First-principles data

tetragonal WGe₂ [I4/mmm] | r2SCAN meta-GGA | closest Ge–Ge contact distance 2.65 angstrom | W–Ge nearest-neighbor distance 2.70 angstrom
monoclinic SnGaCa₄ [C2/c] | r2SCAN meta-GGA | Ca–Ga nearest-neighbor distance 3.06 angstrom | Ca–Sn nearest-neighbor distance 3.26 angstrom
orthorhombic Bi₃KO₄I₂ [Amm2] | r2SCAN meta-GGA | Bi–O nearest-neighbor distance 2.21 angstrom | K–O nearest-neighbor distance 2.69 angstrom | K–I nearest-neighbor distance 3.47 angstrom | Bi–I nearest-neighbor distance 3.57 angstrom
tetragonal RuFeTaZr [P4mm] | r2SCAN meta-GGA | Ta–Fe nearest-neighbor distance 2.65 angstrom | Ta–Ru nearest-neighbor distance 2.72 angstrom | Zr–Fe nearest-neighbor distance 2.79 angstrom